Relaxed structures from a DFT study of Zn on In's site next to Zr on In's site in In2O3 (Ia-3)

They can include metastable forms and reference structures, such as a clean host or a free molecule. Learned potentials proposed many of the starting structures, and made any amorphous part.

A periodic cell (In62O96ZnZr, charge +2, net moment 2 μB), relaxed in HSE06:
160
Lattice="-10.1395 0 10.1395 -10.1395 0 -10.1395 0 -10.1395 -10.1395" pbc="T T T"
O -8.956 -9.023 -16.758
O -11.726 -8.949 -16.339
In -10.137 -7.603 -15.537
In -7.605 -9.801 -15.203
O -13.65 -8.949 -14.097
O -9.023 -8.58 -13.99
O -11.252 -6.637 -14.011
O -6.267 -9.027 -13.635
In -14.866 -10.136 -12.676
In -12.67 -7.603 -12.672
In -7.601 -7.6 -12.67
In -10.474 -5.07 -12.675
O -11.308 -9.021 -11.699
O -8.939 -6.19 -11.698
O -14.089 -8.574 -11.34
O -3.941 -8.588 -11.327
O -6.175 -6.617 -11.338
O -11.699 -6.257 -11.253
O -11.255 -3.494 -11.337
O -8.521 -8.939 -11.19
In -10.136 -7.597 -10.467
In -12.672 -9.797 -10.14
Zr -2.554 -9.783 -10.136
In -7.608 -5.4 -10.14
In -12.678 -4.723 -10.145
In -15.211 -7.61 -9.802
In -5.014 -7.509 -9.834
In -10.137 -2.542 -9.808
O -6.726 -8.834 -9.222
O -11.785 -1.153 -9.062
O -16.79 -8.943 -9.03
O -1.15 -8.601 -8.964
O -13.646 -6.258 -9.03
O -3.474 -6.264 -9.012
O -8.579 -3.871 -9.025
O -11.253 -8.575 -8.942
O -9.005 -6.63 -8.93
O -14.115 -3.492 -8.939
O -3.885 -9.053 -8.671
O -14.021 -9.026 -8.579
O -16.41 -6.191 -8.577
O -6.245 -6.197 -8.568
O -11.344 -3.923 -8.581
O -8.992 -1.115 -8.591
In -17.745 -7.607 -7.598
In -12.68 -7.609 -7.612
In -7.596 -7.564 -7.562
In -2.536 -7.594 -7.58
In -14.867 -5.09 -7.611
In -9.806 -5.054 -7.605
In -4.727 -5.048 -7.593
In -12.7 -2.533 -7.604
In -7.614 -2.528 -7.605
In -10.48 -0.002 -7.576
O -8.941 -9.002 -6.646
O -11.334 -6.181 -6.645
O -1.201 -6.189 -6.626
O -16.385 -3.938 -6.645
O -6.273 -3.95 -6.635
O -14.092 -1.134 -6.613
O -6.146 -8.727 -6.404
O -16.332 -8.579 -6.261
O -14.092 -6.643 -6.265
O -3.977 -6.65 -6.278
O -9.035 -3.495 -6.267
O -11.287 -1.563 -6.283
O -11.705 -8.945 -6.186
O -18.717 -6.265 -6.182
O -8.574 -6.259 -6.168
O -13.62 -3.9 -6.198
O -3.507 -3.879 -6.176
O -6.642 -1.195 -6.186
In -10.16 -7.595 -5.424
In -15.136 -2.61 -5.378
In -5.073 -2.531 -5.41
In -7.635 -9.704 -5.067
In -12.666 -5.424 -5.071
In -2.538 -5.412 -5.059
In -17.743 -4.731 -5.072
In -7.602 -4.717 -5.067
In -12.697 -0.348 -5.07
In -5.066 -7.632 -4.762
In -15.216 -7.602 -4.732
In -10.147 -2.535 -4.729
O -16.776 -6.267 -3.954
O -6.625 -6.28 -3.986
O -11.706 -3.879 -3.954
O -1.556 -3.874 -3.958
O -13.641 -8.947 -3.943
O -9.056 -8.564 -3.862
O -11.254 -6.643 -3.87
O -16.318 -3.516 -3.879
O -6.176 -3.508 -3.867
O -14.085 -1.576 -3.86
O -3.948 -1.564 -3.854
O -8.568 -1.2 -3.943
O -6.27 -9.005 -3.543
O -14.018 -6.184 -3.508
O -3.873 -6.191 -3.512
O -8.942 -3.959 -3.507
O -19.079 -3.945 -3.507
O -11.332 -1.116 -3.516
In -12.681 -7.591 -2.558
In -4.741 -0.006 -2.559
In -7.605 -7.584 -2.54
In -15.549 -5.061 -2.538
In -10.48 -5.068 -2.54
In -5.397 -5.07 -2.538
In -7.601 -2.554 -2.539
In -17.733 -2.53 -2.544
In -12.666 -2.534 -2.525
In -2.527 -2.546 -2.546
In -9.798 -0.006 -2.537
O -8.945 -6.178 -1.564
O -14.01 -3.959 -1.558
O -3.878 -3.923 -1.557
O -16.41 -1.098 -1.577
O -11.404 -9.091 -1.492
O -6.234 -1.138 -1.531
O -6.183 -6.632 -1.206
O -11.25 -3.517 -1.194
O -19.165 -1.557 -1.215
O -9.032 -1.579 -1.201
O -8.609 -8.936 -1.127
O -11.708 -6.293 -1.115
O -16.775 -3.865 -1.116
O -6.627 -3.862 -1.091
O -13.644 -1.195 -1.112
O -3.458 -1.155 -1.072
In -10.129 -7.584 -0.333
In -15.21 -2.528 -0.341
In -5.076 -2.522 -0.304
In -7.598 -5.419 -0.002
In -12.666 -4.719 -0.002
In -7.629 -0.433 -0.006
In -17.752 -0.336 -0.007
In -10.157 -2.545 0.349
O -8.572 -3.88 1.099
O -11.703 -1.197 1.117
O -9.034 -6.639 1.205
O -14.095 -3.506 1.198
O -16.346 -1.562 1.189
O -6.155 -1.415 1.307
O -11.334 -3.96 1.572
O -8.941 -1.135 1.578
In -9.8 -5.074 2.542
In -7.591 -2.572 2.491
In -12.678 -2.534 2.54
In -15.557 -0.001 2.533
In -10.486 -0.001 2.534
Zn -5.209 -0.002 2.529
O -14.019 -1.116 3.515
O -9.003 -3.502 3.861
O -11.254 -1.565 3.876
O -6.751 -1.309 4.164
In -12.67 -0.342 5.067
In -10.132 -2.541 5.398
O -8.534 -1.196 6.126
O -11.317 -1.11 6.637
In -9.798 -0.003 7.604

A periodic cell (In62O96ZnZr, charge +1, net moment 1 μB), relaxed in HSE06:
160
Lattice="-10.1395 0 10.1395 -10.1395 0 -10.1395 0 -10.1395 -10.1395" pbc="T T T"
O -8.951 -9.024 -16.769
O -11.721 -8.945 -16.341
In -10.141 -7.603 -15.545
In -7.609 -9.798 -15.205
O -13.654 -8.946 -14.092
O -9.026 -8.575 -14.012
O -11.259 -6.634 -14.017
O -6.266 -9.025 -13.644
In -14.868 -10.136 -12.668
In -12.676 -7.604 -12.673
In -7.61 -7.605 -12.672
In -10.478 -5.07 -12.679
O -11.333 -9.023 -11.704
O -8.944 -6.181 -11.707
O -14.094 -8.573 -11.332
O -3.943 -8.598 -11.323
O -6.179 -6.633 -11.342
O -11.703 -6.259 -11.257
O -11.254 -3.498 -11.338
O -8.564 -8.946 -11.244
In -10.136 -7.606 -10.48
In -12.674 -9.796 -10.139
Zr -2.54 -9.784 -10.137
In -7.606 -5.415 -10.138
In -12.673 -4.725 -10.141
In -15.21 -7.609 -9.796
In -5.085 -7.591 -9.801
In -10.135 -2.551 -9.801
O -11.767 -1.162 -9.069
O -16.789 -8.946 -9.029
O -6.571 -8.929 -9.031
O -1.11 -8.605 -8.971
O -13.643 -6.265 -9.026
O -3.502 -6.284 -9.029
O -8.574 -3.876 -9.025
O -11.255 -8.577 -8.943
O -9.011 -6.646 -8.943
O -14.1 -3.509 -8.946
O -3.782 -9.072 -8.657
O -14.022 -9.028 -8.573
O -16.407 -6.189 -8.571
O -6.261 -6.174 -8.57
O -11.34 -3.926 -8.574
O -8.984 -1.123 -8.585
Zn -5.298 -10.067 -7.713
In -17.745 -7.605 -7.599
In -12.676 -7.611 -7.609
In -7.567 -7.638 -7.61
In -2.534 -7.593 -7.596
In -14.863 -5.086 -7.608
In -9.792 -5.074 -7.612
In -4.733 -5.062 -7.601
In -12.721 -2.517 -7.614
In -7.612 -2.536 -7.601
In -10.478 -0.002 -7.58
O -8.949 -9.014 -6.631
O -11.332 -6.182 -6.644
O -1.199 -6.188 -6.635
O -16.389 -3.947 -6.642
O -6.271 -3.948 -6.629
O -14.142 -1.106 -6.645
O -6.156 -8.685 -6.283
O -16.329 -8.575 -6.264
O -14.09 -6.64 -6.262
O -3.967 -6.644 -6.276
O -9.04 -3.497 -6.266
O -11.304 -1.559 -6.287
O -11.706 -8.944 -6.183
O -18.718 -6.262 -6.185
O -8.557 -6.273 -6.192
O -13.624 -3.889 -6.196
O -3.509 -3.878 -6.18
O -6.643 -1.192 -6.187
In -10.144 -7.591 -5.429
In -15.151 -2.589 -5.395
In -5.075 -2.533 -5.408
In -12.665 -5.419 -5.074
In -2.543 -5.414 -5.065
In -17.741 -4.728 -5.076
In -7.61 -4.724 -5.069
In -12.724 -0.339 -5.092
In -7.623 -9.691 -5.043
In -15.217 -7.601 -4.731
In -5.075 -7.624 -4.748
In -10.153 -2.527 -4.731
O -16.778 -6.266 -3.957
O -6.635 -6.266 -3.963
O -11.709 -3.876 -3.957
O -1.56 -3.873 -3.96
O -13.64 -8.945 -3.943
O -11.254 -6.639 -3.873
O -16.316 -3.514 -3.879
O -6.186 -3.496 -3.867
O -14.091 -1.571 -3.868
O -3.946 -1.562 -3.856
O -8.574 -1.196 -3.949
O -9.057 -8.556 -3.85
O -6.274 -9.002 -3.48
O -14.018 -6.183 -3.508
O -3.879 -6.186 -3.509
O -8.946 -3.95 -3.505
O -19.082 -3.942 -3.513
O -11.338 -1.108 -3.522
In -12.685 -7.587 -2.551
In -4.74 -0.003 -2.553
In -7.603 -7.583 -2.523
In -15.554 -5.07 -2.531
In -10.481 -5.062 -2.539
In -5.406 -5.061 -2.538
In -17.733 -2.534 -2.544
In -12.668 -2.528 -2.53
In -7.606 -2.531 -2.523
In -2.529 -2.545 -2.541
In -9.795 -0.003 -2.527
O -8.946 -6.176 -1.561
O -14.011 -3.958 -1.564
O -3.88 -3.925 -1.558
O -16.41 -1.11 -1.568
O -11.395 -9.077 -1.504
O -6.231 -1.116 -1.532
O -6.182 -6.626 -1.192
O -11.253 -3.51 -1.195
O -19.167 -1.561 -1.211
O -9.005 -1.557 -1.18
O -8.606 -8.941 -1.118
O -11.705 -6.287 -1.116
O -16.778 -3.873 -1.117
O -6.633 -3.869 -1.104
O -13.647 -1.195 -1.112
O -3.449 -1.162 -1.069
In -10.122 -7.582 -0.335
In -15.213 -2.536 -0.342
In -5.089 -2.528 -0.305
In -7.597 -5.414 0
In -12.677 -4.729 0
In -17.752 -0.342 -0.003
In -7.577 -0.321 0.043
In -10.144 -2.526 0.338
O -8.588 -3.888 1.094
O -11.707 -1.197 1.118
O -9.026 -6.636 1.204
O -14.099 -3.509 1.197
O -16.343 -1.566 1.192
O -6.171 -1.53 1.273
O -11.339 -3.957 1.564
O -8.941 -1.12 1.579
In -9.803 -5.07 2.536
In -7.594 -2.576 2.473
In -12.678 -2.537 2.536
In -15.559 -0.003 2.535
In -10.482 -0.003 2.537
O -14.021 -1.117 3.515
O -9.006 -3.5 3.858
O -11.259 -1.568 3.879
O -6.773 -1.311 4.164
In -12.671 -0.341 5.068
In -10.131 -2.537 5.397
O -8.535 -1.191 6.136
O -11.316 -1.11 6.639
In -9.796 -0.001 7.606

A periodic cell (In62O96ZnZr), relaxed in HSE06:
160
Lattice="-10.1395 0 10.1395 -10.1395 0 -10.1395 0 -10.1395 -10.1395" pbc="T T T"
In -10.509 -10.113 -17.752
O -8.939 -9.03 -16.783
O -11.719 -8.945 -16.34
In -10.18 -7.621 -15.583
In -7.614 -9.79 -15.213
O -13.653 -8.937 -14.098
O -9.032 -8.57 -14.022
O -11.252 -6.642 -14.011
O -6.265 -9.024 -13.64
In -9.796 -10.135 -12.681
In -4.722 -10.136 -12.668
In -12.676 -7.605 -12.679
In -7.608 -7.607 -12.673
In -10.488 -5.072 -12.68
O -11.336 -9.024 -11.705
O -8.948 -6.185 -11.706
O -8.574 -8.944 -11.254
O -14.096 -8.574 -11.335
O -3.952 -8.57 -11.344
O -6.188 -6.637 -11.293
O -11.709 -6.265 -11.255
O -11.255 -3.506 -11.335
In -10.141 -7.604 -10.486
In -12.676 -9.79 -10.141
In -2.537 -9.772 -10.109
In -7.611 -5.415 -10.141
In -12.676 -4.726 -10.139
In -15.212 -7.603 -9.795
In -5.036 -7.623 -9.782
In -10.146 -2.528 -9.793
O -16.775 -8.946 -9.023
O -6.636 -8.925 -9.022
O -1.117 -8.571 -8.951
O -13.644 -6.265 -9.022
O -3.547 -6.223 -9.017
O -8.571 -3.877 -9.022
O -11.714 -1.204 -9.025
O -11.252 -8.569 -8.945
O -9.009 -6.638 -8.947
O -14.096 -3.506 -8.946
O -14.014 -9.024 -8.572
O -3.863 -8.989 -8.557
O -16.404 -6.185 -8.572
O -11.331 -3.961 -8.574
O -8.951 -1.113 -8.572
O -6.246 -6.138 -8.508
In -15.555 -10.134 -7.605
In -10.482 -10.135 -7.606
In -5.385 -10.122 -7.606
In -17.751 -7.602 -7.602
In -12.675 -7.602 -7.603
In -7.611 -7.616 -7.6
Zn -2.475 -7.648 -7.635
In -14.868 -5.069 -7.602
In -9.793 -5.071 -7.605
Zr -4.688 -5.117 -7.601
In -12.672 -2.538 -7.602
In -7.611 -2.529 -7.609
O -1.239 -6.204 -6.655
O -6.224 -3.993 -6.69
O -8.947 -9.026 -6.632
O -11.33 -6.185 -6.636
O -16.408 -3.955 -6.632
O -14.014 -1.125 -6.633
O -16.324 -8.577 -6.261
O -6.186 -8.57 -6.261
O -14.095 -6.637 -6.259
O -4.047 -6.543 -6.299
O -9.002 -3.508 -6.261
O -11.25 -1.578 -6.268
O -11.706 -8.945 -6.187
O -18.726 -6.268 -6.18
O -8.57 -6.265 -6.187
O -13.646 -3.88 -6.184
O -3.519 -3.886 -6.202
O -6.633 -1.207 -6.187
In -10.14 -7.606 -5.411
In -15.21 -2.532 -5.411
In -5.067 -2.52 -5.411
In -7.601 -9.799 -5.067
In -12.676 -5.412 -5.067
In -2.511 -5.435 -5.088
In -17.751 -4.732 -5.07
In -7.607 -4.729 -5.069
In -12.669 -0.326 -5.086
In -15.211 -7.604 -4.721
In -5.07 -7.6 -4.734
In -10.141 -2.531 -4.728
O -13.644 -8.944 -3.959
O -6.639 -6.261 -3.952
O -1.573 -3.877 -3.964
O -8.57 -1.196 -3.958
O -9.023 -8.573 -3.876
O -11.256 -6.634 -3.879
O -16.775 -6.263 -3.939
O -11.707 -3.875 -3.95
O -16.322 -3.508 -3.87
O -6.188 -3.506 -3.903
O -14.091 -1.561 -3.872
O -3.952 -1.565 -3.875
O -6.266 -9.021 -3.502
O -14.016 -6.182 -3.494
O -3.871 -6.184 -3.526
O -19.085 -3.956 -3.501
O -8.946 -3.953 -3.505
O -11.335 -1.112 -3.504
In -9.797 -10.138 -2.532
In -12.668 -7.611 -2.538
In -7.607 -7.605 -2.53
In -15.552 -5.073 -2.521
In -10.48 -5.072 -2.535
In -5.41 -5.071 -2.54
In -17.743 -2.535 -2.535
In -12.673 -2.529 -2.534
In -7.606 -2.532 -2.537
In -2.532 -2.532 -2.53
In -14.868 0 -2.537
O -11.335 -9.027 -1.575
O -8.947 -6.187 -1.562
O -3.877 -3.954 -1.57
O -16.404 -1.117 -1.563
O -6.264 -1.114 -1.569
O -14.013 -3.951 -1.535
O -6.182 -6.631 -1.195
O -11.254 -3.504 -1.194
O -19.164 -1.57 -1.194
O -9.024 -1.561 -1.196
O -8.571 -8.946 -1.115
O -11.703 -6.268 -1.121
O -16.774 -3.878 -1.109
O -6.636 -3.873 -1.124
O -13.647 -1.2 -1.102
O -3.5 -1.186 -1.11
In -10.146 -7.614 -0.328
In -15.212 -2.535 -0.338
In -5.067 -2.528 -0.343
In -7.609 -5.409 0.002
In -12.66 -4.745 -0.007
In -17.75 -0.343 0.002
In -7.601 -0.338 0.002
In -10.136 -2.534 0.341
O -8.586 -3.875 1.12
O -11.71 -1.192 1.114
O -9.022 -6.629 1.196
O -16.319 -1.569 1.196
O -6.185 -1.555 1.194
O -14.142 -3.549 1.259
O -11.355 -3.946 1.561
O -8.947 -1.111 1.565
In -9.828 -5.088 2.543
In -12.663 -2.518 2.539
In -7.607 -2.533 2.537
O -14.014 -1.118 3.502
O -9.033 -3.508 3.873
O -11.254 -1.563 3.876
O -6.632 -1.189 3.95
In -12.669 -0.34 5.075
In -10.138 -2.539 5.415
O -8.573 -1.196 6.186
O -11.332 -1.119 6.633

A periodic cell (In62O96ZnZr, charge +2, net moment 2 μB), relaxed in DD-r2SCAN (23.2% exact exchange):
160
Lattice="-10.079 0 10.079 -10.079 0 -10.079 0 -10.079 -10.079" pbc="T T T"
O -8.899 -8.969 -16.661
O -11.655 -8.894 -16.237
In -10.078 -7.556 -15.444
In -7.562 -9.742 -15.113
O -13.569 -8.893 -14.015
O -8.974 -8.527 -13.909
O -11.184 -6.597 -13.924
O -6.234 -8.975 -13.553
In -14.78 -10.076 -12.599
In -12.597 -7.558 -12.595
In -7.56 -7.556 -12.595
In -10.412 -5.04 -12.598
O -11.25 -8.97 -11.629
O -8.885 -6.15 -11.627
O -14.011 -8.523 -11.274
O -3.922 -8.536 -11.264
O -6.138 -6.582 -11.27
O -11.188 -3.473 -11.272
O -11.63 -6.223 -11.182
O -8.479 -8.89 -11.131
In -10.075 -7.555 -10.406
In -12.598 -9.738 -10.08
Zr -2.539 -9.728 -10.075
In -7.562 -5.369 -10.079
In -12.603 -4.696 -10.085
In -4.975 -7.456 -9.776
In -15.122 -7.565 -9.744
In -10.076 -2.529 -9.749
O -6.682 -8.776 -9.172
O -16.69 -8.887 -8.978
O -13.566 -6.224 -8.979
O -3.447 -6.224 -8.957
O -8.527 -3.849 -8.972
O -11.709 -1.154 -9.007
O -11.183 -8.523 -8.885
O -1.14 -8.549 -8.906
O -8.947 -6.599 -8.874
O -14.034 -3.47 -8.882
O -3.867 -8.994 -8.612
O -13.936 -8.975 -8.526
O -6.206 -6.16 -8.515
O -16.315 -6.149 -8.524
O -11.277 -3.905 -8.529
O -8.934 -1.108 -8.537
In -17.639 -7.56 -7.553
In -12.605 -7.564 -7.566
In -14.777 -5.061 -7.566
In -9.747 -5.027 -7.561
In -12.621 -2.521 -7.557
In -7.569 -2.514 -7.558
In -7.546 -7.518 -7.508
In -2.522 -7.549 -7.531
In -4.698 -5.016 -7.546
In -10.414 -0.003 -7.528
O -8.884 -8.952 -6.606
O -11.268 -6.143 -6.606
O -1.196 -6.148 -6.585
O -16.286 -3.913 -6.606
O -6.239 -3.93 -6.595
O -14.002 -1.128 -6.572
O -6.105 -8.684 -6.365
O -16.232 -8.526 -6.225
O -14.011 -6.604 -6.229
O -3.958 -6.61 -6.241
O -13.534 -3.878 -6.159
O -8.984 -3.476 -6.231
O -11.214 -1.555 -6.245
O -11.635 -8.89 -6.145
O -18.605 -6.226 -6.142
O -8.524 -6.224 -6.127
O -3.486 -3.853 -6.135
O -6.604 -1.19 -6.146
In -10.1 -7.55 -5.391
In -5.044 -2.516 -5.377
In -15.037 -2.599 -5.343
In -7.593 -9.647 -5.03
In -12.589 -5.393 -5.04
In -2.524 -5.379 -5.027
In -17.637 -4.7 -5.042
In -7.558 -4.689 -5.035
In -12.62 -0.345 -5.038
In -15.127 -7.557 -4.704
In -5.038 -7.59 -4.735
In -10.087 -2.519 -4.7
O -6.587 -6.246 -3.966
O -13.561 -8.892 -3.922
O -16.678 -6.229 -3.931
O -11.638 -3.853 -3.933
O -1.548 -3.848 -3.938
O -16.221 -3.49 -3.855
O -8.517 -1.194 -3.923
O -9.006 -8.508 -3.835
O -11.185 -6.602 -3.845
O -6.138 -3.488 -3.841
O -14.004 -1.567 -3.833
O -3.932 -1.555 -3.831
O -6.236 -8.956 -3.518
O -3.85 -6.152 -3.49
O -13.934 -6.144 -3.486
O -18.965 -3.924 -3.486
O -8.888 -3.938 -3.485
O -11.267 -1.106 -3.493
In -12.604 -7.546 -2.544
In -7.561 -7.539 -2.523
In -15.459 -5.03 -2.523
In -10.419 -5.038 -2.524
In -5.366 -5.04 -2.522
In -17.631 -2.514 -2.527
In -12.591 -2.518 -2.508
In -7.558 -2.539 -2.523
In -2.515 -2.533 -2.532
In -9.741 -0.003 -2.52
In -4.718 -0.006 -2.545
O -8.891 -6.138 -1.554
O -16.315 -1.09 -1.566
O -11.333 -9.035 -1.489
O -13.927 -3.939 -1.549
O -3.856 -3.903 -1.547
O -6.203 -1.127 -1.523
O -6.145 -6.591 -1.2
O -11.182 -3.496 -1.188
O -8.984 -1.575 -1.196
O -19.056 -1.55 -1.205
O -8.556 -8.882 -1.116
O -11.641 -6.257 -1.105
O -16.676 -3.842 -1.107
O -6.589 -3.835 -1.079
O -13.563 -1.19 -1.101
O -3.445 -1.154 -1.067
In -10.068 -7.539 -0.331
In -15.121 -2.513 -0.338
In -5.049 -2.505 -0.299
In -7.554 -5.386 -0.002
In -12.589 -4.689 -0.001
In -7.59 -0.429 -0.012
In -17.647 -0.334 -0.005
In -10.098 -2.529 0.347
O -8.521 -3.854 1.089
O -11.633 -1.191 1.108
O -8.985 -6.598 1.201
O -14.014 -3.484 1.193
O -16.245 -1.553 1.185
O -6.113 -1.394 1.301
O -11.268 -3.937 1.565
O -8.884 -1.124 1.568
In -9.742 -5.04 2.529
In -7.541 -2.556 2.468
In -12.603 -2.517 2.526
In -15.464 -0.001 2.518
In -10.423 -0.001 2.519
Zn -5.17 -0.003 2.52
O -13.934 -1.106 3.494
O -8.946 -3.472 3.836
O -11.183 -1.556 3.851
O -6.704 -1.302 4.138
In -12.596 -0.34 5.038
In -10.072 -2.523 5.368
O -8.49 -1.185 6.096
O -11.258 -1.1 6.6
In -9.74 -0.005 7.557

A periodic cell (In62O96ZnZr, charge +1, net moment 1 μB), relaxed in DD-r2SCAN (23.2% exact exchange):
160
Lattice="-10.079 0 10.079 -10.079 0 -10.079 0 -10.079 -10.079" pbc="T T T"
O -8.893 -8.972 -16.668
O -11.649 -8.891 -16.239
In -10.08 -7.558 -15.45
In -7.563 -9.74 -15.113
O -13.571 -8.892 -14.01
O -8.974 -8.524 -13.925
O -11.188 -6.596 -13.93
O -6.231 -8.974 -13.561
In -14.779 -10.076 -12.592
In -12.6 -7.56 -12.597
In -7.564 -7.559 -12.596
In -10.414 -5.04 -12.603
O -11.267 -8.973 -11.633
O -8.887 -6.141 -11.637
O -14.012 -8.522 -11.266
O -3.923 -8.547 -11.258
O -6.138 -6.594 -11.276
O -11.184 -3.478 -11.272
O -8.512 -8.892 -11.175
O -11.632 -6.225 -11.186
In -10.074 -7.561 -10.416
In -12.597 -9.739 -10.077
Zr -2.524 -9.729 -10.076
In -7.558 -5.384 -10.077
In -12.596 -4.699 -10.08
In -15.119 -7.565 -9.737
In -5.053 -7.545 -9.74
In -10.072 -2.538 -9.742
O -16.687 -8.89 -8.977
O -6.534 -8.874 -8.982
O -13.56 -6.232 -8.975
O -3.479 -6.248 -8.976
O -8.52 -3.853 -8.973
O -11.689 -1.163 -9.013
O -1.098 -8.553 -8.912
O -11.183 -8.527 -8.886
O -8.958 -6.609 -8.887
O -14.017 -3.489 -8.891
O -3.763 -9.017 -8.597
O -13.935 -8.978 -8.52
O -16.31 -6.149 -8.519
O -6.225 -6.136 -8.517
O -11.272 -3.909 -8.521
O -8.925 -1.114 -8.53
Zn -5.265 -10.007 -7.667
In -17.638 -7.56 -7.553
In -12.598 -7.567 -7.563
In -7.52 -7.596 -7.564
In -14.772 -5.057 -7.563
In -9.732 -5.046 -7.567
In -4.704 -5.032 -7.556
In -12.643 -2.503 -7.567
In -7.565 -2.522 -7.555
In -2.519 -7.549 -7.548
In -10.411 -0.004 -7.532
O -8.892 -8.966 -6.59
O -11.264 -6.144 -6.604
O -1.193 -6.148 -6.595
O -16.29 -3.925 -6.602
O -6.234 -3.928 -6.589
O -14.055 -1.099 -6.606
O -6.114 -8.645 -6.249
O -16.228 -8.524 -6.228
O -14.007 -6.602 -6.227
O -3.947 -6.605 -6.239
O -8.503 -6.24 -6.153
O -13.537 -3.867 -6.158
O -8.988 -3.479 -6.23
O -11.232 -1.552 -6.25
O -11.635 -8.89 -6.142
O -18.606 -6.226 -6.144
O -3.487 -3.853 -6.14
O -6.603 -1.188 -6.146
In -10.082 -7.546 -5.396
In -15.053 -2.578 -5.362
In -5.044 -2.519 -5.375
In -12.647 -0.338 -5.062
In -7.58 -9.634 -5.009
In -12.587 -5.388 -5.043
In -2.527 -5.382 -5.034
In -17.634 -4.7 -5.045
In -7.564 -4.698 -5.038
In -15.125 -7.556 -4.703
In -5.044 -7.582 -4.721
In -10.091 -2.513 -4.703
O -13.559 -8.89 -3.921
O -16.677 -6.23 -3.936
O -6.594 -6.234 -3.943
O -11.639 -3.85 -3.935
O -1.549 -3.849 -3.941
O -16.217 -3.489 -3.856
O -8.522 -1.192 -3.928
O -9.005 -8.501 -3.824
O -11.183 -6.6 -3.847
O -6.146 -3.477 -3.841
O -14.009 -1.563 -3.842
O -3.927 -1.555 -3.832
O -6.238 -8.953 -3.458
O -13.932 -6.143 -3.487
O -3.853 -6.148 -3.487
O -18.965 -3.922 -3.491
O -8.89 -3.931 -3.483
O -11.272 -1.098 -3.501
In -12.608 -7.543 -2.537
In -7.557 -7.539 -2.507
In -15.46 -5.039 -2.517
In -10.418 -5.032 -2.523
In -5.373 -5.033 -2.523
In -17.629 -2.518 -2.527
In -12.591 -2.513 -2.514
In -7.56 -2.517 -2.507
In -2.515 -2.533 -2.528
In -9.737 -0.004 -2.511
In -4.714 -0.005 -2.539
O -8.89 -6.137 -1.551
O -13.925 -3.937 -1.555
O -16.313 -1.101 -1.558
O -11.323 -9.021 -1.5
O -3.855 -3.907 -1.549
O -6.198 -1.108 -1.522
O -6.141 -6.588 -1.186
O -11.183 -3.49 -1.189
O -19.055 -1.554 -1.201
O -8.954 -1.549 -1.174
O -8.552 -8.887 -1.107
O -11.635 -6.251 -1.106
O -16.678 -3.848 -1.108
O -6.593 -3.844 -1.092
O -13.564 -1.191 -1.101
O -3.434 -1.163 -1.063
In -10.061 -7.538 -0.333
In -15.121 -2.521 -0.339
In -5.058 -2.514 -0.302
In -7.551 -5.384 0.001
In -12.6 -4.702 0
In -17.645 -0.341 -0.001
In -7.531 -0.319 0.043
In -10.084 -2.512 0.336
O -8.537 -3.865 1.084
O -11.637 -1.192 1.11
O -8.975 -6.598 1.2
O -14.016 -3.488 1.192
O -16.24 -1.558 1.188
O -6.126 -1.518 1.271
O -11.272 -3.937 1.557
O -8.883 -1.113 1.57
In -9.745 -5.039 2.523
In -7.545 -2.565 2.452
In -12.602 -2.522 2.522
In -15.464 -0.003 2.52
In -10.418 -0.005 2.523
O -13.934 -1.109 3.494
O -8.949 -3.474 3.833
O -11.188 -1.56 3.854
O -6.729 -1.307 4.138
In -12.595 -0.34 5.039
In -10.069 -2.52 5.367
O -8.489 -1.181 6.104
O -11.255 -1.102 6.602
In -9.736 -0.003 7.559
